First-principles data

cubic BN (F-43m), Co_B, total spin moment of 1 μB in the +1 charge state and 2 μB in the 0 charge state; DD-r²SCAN + one-dimensional multiphonon theory with HSE06 coupling (remark: from an extrapolated curve; such values missed their lab check badly, and real capture can be far faster); direct multiphonon hole capture cross-section at 300 K, charge state 0: 3.5e-17 cm²
rhombohedral ZnInGaO4 (R3m), Sr_Ga, modeled as ordered, 1 x 10^20 defects per cm^3 of charge -1, ignoring phonon scattering by free carriers, mean over all directions; HSE06 (partly with r²SCAN force constants) + T-matrix and Boltzmann transport (remark: the same calculation in r2SCAN missed its lab check on dopants that give free carriers; the defect's scattering is probably a little low; the real, disordered material conducts heat much less well; probably a little high, from the phonon mesh); lattice thermal conductivity reduction at 300 K: 23 %; excess thermal resistivity at 300 K: 12 m K/kW
hydroxylated wurtzite ZnO(10-10), with 3.0 terminal OH, 3.0 bridging OH and 3.0 H2O per nm², C atom (in C9H21O3Ti; bonded to H, O and 2 C; one of 3 alike) of the adsorbed product of the step O-H* + Ti(OiPr)4 → O-Ti(OiPr)3* + iPrOH, coverage 0.75 per nm²; HSE06 ΔSCF on r²SCAN+rVV10 geometries (remark: its lab check passed, but had no case like this; the product may have lower forms); binding energy E_b of the carbon 1s level with respect to the vacuum level of the surface without adsorbates (calibrated to one measured line): 291.30 eV
bilayer of CdI2-type ZnBr2 on SnS2 with parallel layers in AbC/AbC stacking, stacking written from the bottom layer up, anion sites capitalized, lattice mismatch fully accommodated by strain; optB86b-vdW (remark: not checked against measurements; sensitive to the choice of valence shells); vertical separation between the closest atomic planes of neighboring layers: 3.121 Å
reaction Sc(Me-amd)Cp2* → Sc(Me-amd)(Cp)* + (Cp)* on Al/Sc-terminated Al3Sc(111) precovered with 6.9 H per nm², 2.03 nm² cell, Me-amd: N,N'-dimethylacetamidinate; r²SCAN+rVV10//rev-vdW-DF2 (remark: the same calculation in rev-vdW-DF2 missed its lab check on clean surfaces' barriers; the search may have missed a lower arrangement of the layer; the barrier may be far too high, as the top wasn't joined to the reactant; no saddle, as the path falls straight to the products); activation energy along the proposed path, from the adsorbed reactant: 0.78 eV
a-InZnO (In:Zn = 5:1), O atom (bonded to 3 In; 2.98 Å from the defect) at an O vacancy holding one H (charge +1; as H on metal; the missing O was bonded to 2 In and 2 Zn; nearest metals Zn at 1.9 Å, In at 2.2 Å, In at 2.3 Å, Zn at 2.7 Å and In at 3.8 Å); r²SCAN (remark: not checked against measurements; a learned potential made the glass; without the cell's charged background, about 0.2 eV higher per unit of positive charge; with the core hole its sign may differ); initial-state O 1s core-level binding energy shift relative to the O average in the defect-free film: -0.40 eV; initial-state O 1s core-level shift (CLS) from the same atom's binding energy in the pristine structure: 0.09 eV
undercoordinated C site (three Si neighbors, one dangling bond) to which Br has been added near the boundary between SiO2 and the polar planes of 4H-SiC, interface 2 (SiO2 on the carbon face, (000-1), of 4H-SiC), 0.9 Å into the 4H-SiC; HSE06 (remark: one site in one model; a lower structure may be missing; its depth differs with its charge; this method missed its lab check); (+1/0) charge transition level above the VBM of 4H-SiC: 0.01 eV
F/a-SiO2 at 4.1 F atoms nm⁻², C atom (bonded to 3 H and C) of intact adsorbed BuNH2, areal coverage of 0.69 per square nanometer; r²SCAN ΔSCF on r²SCAN+rVV10 geometries (remark: its lab check passed, but had no case like this; one small patch, and a learned potential made the glass; the surface is metastable, as it has a lower form); binding energy E_b of the carbon 1s level with respect to the vacuum level of the surface without adsorbates (calibrated to one measured line): 290.78 eV
a-InGaO (In:Ga = 1:5), Ga atom (bonded to 4 O at 1.82 to 1.87 Å) (the highest in coupling of 3 such), no defects, quench #4; r²SCAN (remark: such values missed their lab check; a learned potential made the glass); NQCC C_Q for Ga-71: 18.8 MHz; quadrupolar asymmetry parameter η_Q: 0.36
amorphous In-Ga-Zn oxide (In:Ga:Zn = 1:4:1), O atom (neighbours Ga at 1.84 Å (which has 4 O), Ga at 1.86 Å (4 O), Zn at 2.01 Å (4 O); 2.18 Å from the defect) at an O vacancy (charge +2; the missing O was bonded to 2 Ga and 1 Zn; nearest metals Ga at 2.0 Å, Ga at 2.3 Å, Ga at 2.6 Å, Zn at 2.7 Å and In at 3.4 Å), 1 eV broadening, energy scale calibrated to ZnO's measured peak; r²SCAN with a full core hole (remark: such values missed their lab check; a learned potential made the glass; includes a lasting rearrangement of the glass); photon energy at which the O K-edge absorption cross section first reaches 0.25 Mb: 532.49 eV; center of mass of the O K-edge XAS spectrum between 528 and 548 eV: 538.82 eV; O K-edge XANES peak energy (peak 1 of 2): 535.1 eV; O K-edge XAS peak position (peak 2 of 2): 538.3 eV
Cu (Fm-3m), cleavage through a sheet of Ru on Cu sites in the (111) plane, 6.03 Ru per nm² or 1 per 3 primitive cells of the plane, neutral cell, cut between atomic planes 2.06 Å apart; r²SCAN+rVV10 on r²SCAN geometries (remark: not checked against measurements); relaxed work of separation W_sep (both surfaces combined): 3.89 J m-2
α-In2Se3-type GaInTe3 QL, atomic order Te-Ga-Te-In-Te (bottom first), reversed form, fourfold metal above, in the cell of the polar form with fourfold metal below; r²SCAN+rVV10 (remark: not checked against measurements; the reversed form is unstable); valence band edge relative to the vacuum level above the top surface (at 0.36 of the distance from Γ to M): -4.818 eV; E_CBM at M w.r.t. the vacuum above the top surface: -4.311 eV
gaseous W(CO)2(NH3), name: amminedicarbonyltungsten; G0W0@ωB97X-D3(BJ)//ωB97X-D3(BJ) (remark: not checked against measurements); ionisation energy of occupied level 1, counted from the highest, degenerate levels grouped: 6.3 eV; ionisation energy of occupied level 2, counted from the highest, degenerate levels grouped: 6.8 eV; ionisation energy of occupied level 3, counted from the highest, degenerate levels grouped: 6.9 eV; ionisation energy of occupied level 4, counted from the highest, degenerate levels grouped: 7.0 eV; ionisation energy of occupied level 5, counted from the highest, degenerate levels grouped: 7.5 eV; ionisation energy of occupied level 6, counted from the highest, degenerate levels grouped: 12.5 eV
a free-standing (101) film of 8 cation layers cut from polar orthorhombic (Pca21) ZrO2, polar axis c, with 3 NH3 taken up on each face per 37 Å² cell; one-shot HSE06 on r²SCAN+rVV10 orbitals and geometries (remark: not checked against measurements; the bare film is only metastable; it may have no barrier to the lower form; sensitive to the arrangement of H; only metastable); ionization potential change ΔI compared with the bare slab (bulk valence band top to vacuum level, both faces averaged): -1.99 eV
alpha-Al2O3, V_O–Ge_Al pair, M_tot = 0 μ_B at q = +3, M_tot = 1 μ_B at q = +2, metastable state at q = +3; HISS (remark: one charge is never the lowest (negative U); the pair isn't bound at some charges; such values missed their lab check); E_rel (q = +3, from the q = +2 geometry): 1.85 eV; S_HR in charge state +3, from the geometry of charge state +2: 40; effective vibrational energy ħΩ of the charge +3 state along the +3/+2 configuration coordinate: 40 meV; E_rel (q = +2, from the q = +3 geometry): 1.89 eV; S_HR in charge state +2, from the geometry of charge state +3: 41; effective vibrational energy ħΩ of the charge +2 state along the +3/+2 configuration coordinate: 40 meV
rutile GeO2 (P4_2/mnm), Mn_Ge, charge -1, spin 2, about D2h symmetry, nucleus: Mn with 6 O at 1.92 to 2.04 Å, part of the defect and with the most spin; r²SCAN on HSE06 geometries (remark: not checked against measurements); ⁵⁵Mn NQCC (eQV_zz/h): -75.3 MHz
C on Hf's site near the interface of monoclinic HfO2(001) on amorphous SiO2, 0.4 Å from interface 2 on the m-HfO2 side, 7-fold O-coordinated site; r²SCAN (remark: one site in one model; a metastable level in HSE06; includes a wider rearrangement of the stack; its depth differs with its charge; the same calculation in HSE06 missed its lab check); (-1/-2) charge transition level above the VBM of monoclinic HfO2: 2.69 eV
the reaction Al(CH3)3* → Al(CH3)2* + CH3* on Al-terminated Al3Ta(110) precovered with 3.6 N(CH3)2 per nm², 1.4 nm² cell; r²SCAN+rVV10//rev-vdW-DF2 (remark: this method puts whole depositions too far uphill; it may split as it lands; the layer rearranges into a higher form than its reference, and a lower one may exist); ΔE_rxn (species adsorbed separately): -0.34 eV
4H-SiC (P6_3mc), substitutional vanadium on the silicon site adjacent to substitutional fluorine on the carbon site, 4H polytype, charge +3, spin 1/2, on the quasi-cubic site of C and the quasi-cubic site of Si, about C1 symmetry, nucleus: C with 3 Si at 1.86 to 1.89 Å and 1 V at 1.91 Å, 1.91 Å from the atom with the most spin; HSE06; smallest-magnitude principal value of the ¹³C hyperfine tensor: -12.0 MHz; middle principal component of the carbon-13 HFC tensor (ordered by magnitude): -16.3 MHz; ¹³C hyperfine principal value A_zz (largest in magnitude): -18.5 MHz; core spin-polarisation contribution to the ¹³C Fermi contact term: 2.84 MHz
amorphous In-Zn oxide (In:Zn = 1:1), O atom (bonded to 2 In and 2 Zn; 3.96 Å from the defect) at interstitial H (charge +1; as a hydroxyl; nearest metals Zn at 2.3 Å, Zn at 2.3 Å, Zn at 2.6 Å, Zn at 2.9 Å and In at 3.0 Å); LAK on r²SCAN geometries (remark: such values missed their lab check; a learned potential made the glass); C_Q (e²qQ/h) of ¹⁷O: 2.51 MHz
β-Si3N4(0001) surface with 6.0 NH2/nm² and 6.0 NH/nm², reaction N-Zr(NH2)2(NMe2)* + NH3 → N-Zr(NH2)3* + HNMe2 (co-reactant's ligand exchange; following N-H* + Zr(NMe2)4 → N-Zr(NMe2)3* + HNMe2 and then N-Zr(NMe2)3* + NH3 → N-Zr(NH2)(NMe2)2* + HNMe2 and then N-Zr(NH2)(NMe2)2* + NH3 → N-Zr(NH2)2(NMe2)* + HNMe2; the grafted Zr is bonded to one N, one NH and one NH2 of the surface), 1.50 nm² surface cell; r²SCAN+rVV10; zero-point energy correction to the activation barrier from the adsorbed state: -0.14 eV; ΔZPE (separated reactants → transition state): -0.03 eV; ZPE contribution to ΔE_rxn (separated products relative to separated reactants): 0.08 eV
an N vacancy near the interface of SiO2 on the polar faces of GaN, 5.9 Å into the GaN from interface 2, the N face, (000-1), of GaN against SiO2, at a site bonded to 4 Ga; HSE06 (remark: one site in one model; a metastable level; not converged with the cell's size; this method missed its lab check); vertical CTL from q = +3 to q = +2 with respect to the GaN VBM: 1.50 eV; relaxation energy after the vertical transition from charge +3 to +2: 0.95 eV; vertical CTL from q = +2 to q = +3 with respect to the GaN VBM: -0.30 eV; relaxation energy after the vertical transition from charge +2 to +3: 0.85 eV; ΔQ between the relaxed geometries of charge states +3 and +2: 4.1 amu^½ Å
the reaction CH3C(CH2)OH* → CH3C(CH)OH* + H* on Al/Cu-terminated η2-CuAl(001) (axes b < c < a); optB88-vdW//rev-vdW-DF2 (remark: the same calculation in rev-vdW-DF2 missed its lab check); activation barrier relative to the adsorbed reactant: 1.58 eV; apparent activation energy relative to the gas-phase reactant: -0.28 eV
monoclinic HfO2 (P2_1/c), Mn_Hf, charge -2, 5 unpaired electrons, no free-carrier scattering, 1×10²⁰ defects/cm³, axes a < b < c; r²SCAN + T-matrix and Boltzmann transport (remark: this method missed its lab check on dopants that give free carriers; the defect's scattering is probably a little low; leaves out scattering by the defect's spin or reorientation; the host's anharmonic force constants fit less well than usual); lattice contribution to the thermal conductivity parallel to a at 300 K: 11.6 W/(m K); κ_L along b at 300 K: 12.8 W/(m K); lattice thermal conductivity κ_L along c* at 300 K: 9.92 W/(m K)
N vacancy near the Si3N4/polar-Al0.25Ga0.75N interfaces, 1.4 Å deep in Al0.25Ga0.75N, measured from interface 1, its cation face (0001) adjoining Si3N4; r²SCAN (remark: one site in one model; shallow levels aren't counted); energetically favoured charge state with E_F at the top of the Al0.25Ga0.75N valence band: 3 e; stable charge state at the CBM of Al0.25Ga0.75N: 0.00 e
SiH3Cl adsorbed on Si-terminated tetragonal MoSi2(112) precovered with 3.6 (Cp) per nm², 1.65 nm² surface supercell; RPBE//rev-vdW-DF2 (remark: the same calculation in rev-vdW-DF2 missed its lab check on clean surfaces; the search may have missed a lower arrangement of the layer); adsorption energy E_ads (negative = bound): 0.23 eV
bilayer of SnSSe (Se-Sn-S from the bottom) on GaSe midway between AbbA BaC and AbbA CbA stacking, stacking written from the bottom layer up, anion sites capitalized, lattice mismatch fully accommodated by strain; r²SCAN+rVV10 (remark: not checked against measurements); E − E(AbbA BaC): 14.63 meV per unit cell; vertical separation between the closest atomic planes of neighboring layers: 3.367 Å; out-of-plane potential difference (top minus bottom, in vacuum): -344.1 mV
cubic OsSi (Pm-3m), freestanding 2.91 nm thick membrane with (110) surface orientation, made, 14-layer slab; r²SCAN; electronic density of states at the Fermi energy, N(E_F): 0.231 states/(eV atom)
an extra Ta atom in amorphous W50Si20N30, relaxed from the largest voids, mean over sites; r²SCAN (remark: this method missed its lab check; a learned potential made the glass; other atoms move most in some hops; a lower path may be missing; some hops don't start from their lowest state; single hops understate the barrier to diffusion); lowest hopping barrier (single jump): 2.67 eV
Al(acac)(CH3)(ads) → Al(CH3)(ads) + acac(ads) on Ni2Al3(10-11) with Al termination, acac: acetylacetonate; RPBE//rev-vdW-DF2 (remark: this method puts whole depositions too far uphill); ΔE_rxn (species adsorbed separately): 0.17 eV
zinc-blende SiGe, O_i–V_Ge pair, an ordered alloy, charge 0, C2v symmetry, local vibrational mode: the 3rd highest of 5, mostly of atoms other than the defect's O; r²SCAN; change in harmonic vibrational frequency upon ¹⁸O labeling of the ¹⁶O atom of the defect: -0.8 cm^-1
clean (110)-oriented AlAs, band of the C-C stretch of CH3 bonded to C (mixed with the rock of CH3 bonded to C; the higher in wavenumber of 2 such; 2 modes per cell) at the reacting site after the step AsH2C(CH3)3(g) → AsHC(CH3)3* + H* (at two bonded surface atoms (bare Al and bare As)), 1.4 nm² supercell; PBEsol (remark: not checked against measurements; the product may have lower forms; rough, from few k-points); integrated IR absorption intensity per cell, summed over both in-plane polarisations: 6.9 km/mol